First-principles data

vdW-DF3-opt1 predicts that 1T-HfSe2 (P-3m1, trigonal) (+1.6% strain applied along the [1-100] axis) has a volume per atom of 24.7 Å³/atom.